Formula & System & Functional & Ru–OH Wiberg bond index & Lowest Ru–OH2 Wiberg bond index & Maximum Ru–OH₂ Wiberg bond index \\
\hline
[Ru(OH)(H2O)5]2+ cation in aqueous media & octahedral, doublet & ωB97M-V/SMD//B3LYP-D4 with no outer waters & 0.81 & 0.28 & 0.36 \\